amorphous SiO₂ with 4.1 OH/nm², reaction O-H* + SiH3(NiPr2) → O-SiH2(NiPr2)* + H2 (SiH3(NiPr2) = (diisopropylamino)silane), 1.45 nm² periodic slab, gas held at 10 Pa; transition-state theory on ωB97M-V//r2SCAN+rVV10 (remark: r2SCAN+rVV10 missed its lab check on sticking probabilities; one patch of a glass that a learned potential made; the adsorbed and transition states count from slightly different forms of the surface; the slab has a lower form; with estimated vibrations); log10 k_fwd (k_fwd in s⁻¹, adsorbed reactant) at 250 °C -4.4
amorphous HfO₂ with 6.7 OH/nm², reaction HfI4 → HfI3* + I*, 1.19 nm² periodic slab, gas held at 10 Pa; transition-state theory on rev-vdW-DF2//r2SCAN+rVV10 (remark: this method missed its lab check on sticking probabilities; one patch of a glass that a learned potential made); log10 k_fwd (k_fwd in s⁻¹, adsorbed reactant) at 250 °C 5.8
bare Mo(110) surface, reaction MoCl5 → MoCl4* + Cl* at a full inhibitor layer of trichloro(propyl)silane (bound by Si(nPr)Cl3 → SiC3H7* + 3 Cl*; 2.0 per nm²), less one molecule per cell,, 1.54 nm² periodic slab, gas held at 10 Pa; transition-state theory on optB88-vdW//r2SCAN+rVV10 (remark: not checked against measurements; an unconfirmed saddle; the inhibitors move aside, over an unknown barrier; the reference layer relaxed to a lower form; with estimated vibrations); log10 k_fwd (k_fwd in s⁻¹, adsorbed reactant) at 400 °C 10.6
bare Ru(0001) surface, reaction Hf(OtBu)4 → Hf(OtBu)3* + OtBu* (Hf(OtBu)4 = tetrakis(tert-butoxo)hafnium) at a full inhibitor layer of acetic acid (bound by AcOH → C2H3O2* + ½ H2; 7.6 per nm²), less one molecule per cell,, 1.57 nm² periodic slab, gas held at 10 Pa; transition-state theory on rev-vdW-DF2//r2SCAN+rVV10 (remark: not checked against measurements; from a constrained structure, not a true saddle; with estimated vibrations); log10 k_fwd (k_fwd in s⁻¹, adsorbed reactant) at 250 °C -25.2
bare Cu(111), reaction HfCp(NMe2)3 → Hf(C5H5)(NMe2)2* + NMe2* (HfCp(NMe2)3 = (cyclopentadienyl)tris(dimethylamido)hafnium) at a full inhibitor layer of CF3COOH (bound by CF3COOH → C2O2F3* + ½ H2; 6.1 per nm²), less one molecule per cell,, 1.48 nm² cell, gas at 10 Pa; transition-state theory on rev-vdW-DF2//r2SCAN+rVV10 (remark: not checked against measurements; a surface atom is drawn up, over an unknown barrier; from a constrained structure, not a true saddle; the adsorbed precursor is ionized, so this holds only at about one per cell; the inhibitors move aside, over an unknown barrier; with estimated vibrations); log10 k_fwd (k_fwd in s⁻¹, adsorbed reactant) at 250 °C -6.8
NH₂/NH-terminated amorphous Si₃N₄ (4.3 NH₂/nm², 4.3 NH/nm²), reaction [C5H9O2]* + HfCl4 → Cl* + [C5H9O2]HfCl3 at a full inhibitor layer of pivalic acid (bound by tBuCOOH + NH2* → C5H9O2* + NH3; 3.4 per nm²), 1.16 nm² periodic slab, gas held at 10 Pa; transition-state theory on rev-vdW-DF2//r2SCAN+rVV10 (remark: not checked against measurements; from a constrained structure, not a true saddle; its edge-sharing tetrahedra may be unusually reactive; one patch of a glass that a learned potential made; the slab has a lower form; with estimated vibrations); log10 k_fwd (k_fwd in s⁻¹, adsorbed reactant) at 250 °C -25.1
amorphous Al₂O₃ with 7.2 OH/nm², reaction O-H* + AlMe2(OiPr) → O-AlMe2* + iPrOH (AlMe2(OiPr) = isopropoxodimethylaluminium) at a full inhibitor layer of acetylacetone (enol) (bound by Hacac + OH* → C5H7O2* + H2O; 3.6 per nm²), 1.11 nm² periodic slab, gas held at 10 Pa; transition-state theory on optB88-vdW//r2SCAN+rVV10 (remark: not checked against measurements; one patch of a glass that a learned potential made; the slab has a lower form; with estimated vibrations); log10 k_fwd (k_fwd in s⁻¹, adsorbed reactant) at 250 °C -7.4
bare W(110) surface, reaction Hf(NMe2)4 → Hf(NMe2)3* + NMe2* (Hf(NMe2)4 = tetrakis(dimethylamido)hafnium) at a full inhibitor layer of (dimethylamino)trimethylsilane (bound by SiMe3(NMe2) → SiC5H14N* + ½ H2; 2.0 per nm²), 1.48 nm² periodic slab, gas held at 10 Pa; transition-state theory on rev-vdW-DF2//r2SCAN+rVV10 (remark: not checked against measurements; an unconfirmed saddle; other bonds change too; the inhibitors move aside, over an unknown barrier; with estimated vibrations); log10 k_fwd (k_fwd in s⁻¹, adsorbed reactant) at 250 °C -8.7
Mo native oxide, modeled as a-MoO₃ with 4.1 OH/nm², reaction O-H* + Hf(NMe2)4 → O-Hf(NMe2)3* + HNMe2 (Hf(NMe2)4 = tetrakis(dimethylamido)hafnium) at a full inhibitor layer of ethanol (bound by EtOH + OH* → C2H5O* + H2O; 3.4 per nm²), 1.46 nm² periodic slab, gas held at 10 Pa; transition-state theory on optB88-vdW//r2SCAN+rVV10 (remark: not checked against measurements; from a constrained structure, not a true saddle; its electronic state is in doubt; may be too low, as electrons probably enter the slab's coarsely sampled conduction band; one patch of a glass that a learned potential made; with estimated vibrations); log10 k_fwd (k_fwd in s⁻¹, adsorbed reactant) at 250 °C 7.5
hydroxylated monoclinic ZrO2(-111), with 4.5 bridging OH per nm², reaction MoCl5 → MoCl4* + Cl* at a full inhibitor layer of (dimethylamino)trimethylsilane (bound by SiMe3(NMe2) + H* → SiC3H9* + C2H7N; 3.0 per nm²), less one molecule per cell,, 1.33 nm² cell, gas at 10 Pa; transition-state theory on HSE06-D3(BJ)//r2SCAN+rVV10 (remark: not checked against measurements; with estimated vibrations); log10 k_fwd (k_fwd in s⁻¹, adsorbed reactant) at 400 °C 9.5